Calculated properties

[transition-state theory on RPBE//r²SCAN+rVV10] (2×1) Si(100) with one hydrogen atom chemisorbed on each atom of the surface dimers, etch step (*Si)SiBr3 → *SiBr + SiBr2(g) (SiBr2 leaving; once the site has reacted with 2 HBr), cell area 1.18 nm² (remark: r2SCAN+rVV10 missed its lab check on barriers; the products lie above the transition state; the saddle may be that of another motion): log10 of the rate constant of crossing the barrier in s⁻¹ (25 °C) = -5.9, log10 of the rate constant of crossing the barrier in s⁻¹ (250 °C) = 2.3, log10 of the rate constant of crossing the barrier in s⁻¹ (600 °C) = 6.6